Task: estimate the r²SCAN result for Y5Ir19Si12 (P-62m).
Answer: electron occupation of the 4d subshell per yttrium atom 2.1, centroid of the occupied Y 4d PDOS (EF = 0) -3.22 eV, electron occupation of the 5d subshell per iridium atom 8.1, centroid of the occupied Ir 5d PDOS (EF = 0) -3.48 eV, electron occupation of the 3p subshell per silicon atom 2.8 and centroid of the occupied Si 3p PDOS (EF = 0) -4.76 eV

Task: estimate the HSE06 result for Tl2NiBr5 (I4mm).
Answer: computed Eg 0.5 eV

Task: estimate the r2SCAN with spin–orbit coupling result for SrVOF5 (Pbcm, no. 57).
Answer: valence-band spin splitting Δv 0.00 meV, valence-band spin-splitting constant 0.00 eV Å, CB spin splitting 0.00 meV and spin-splitting parameter α of the conduction band 0.00 eV Å

Q: What does r2SCAN+rVV10 give for BaIn6Bi4 (P-6m2)?
A: The Ba 5d partial density of states at the Fermi level per eV per Ba atom is 0.24, the In 5s partial density of states at the Fermi level per eV per In atom is 0.13, the In 5p partial density of states at the Fermi level per eV per In atom is 0.17, the Bi 6s partial density of states at the Fermi level per eV per Bi atom is 0.035 and the Bi 6p partial density of states at the Fermi level per eV per Bi atom is 0.31.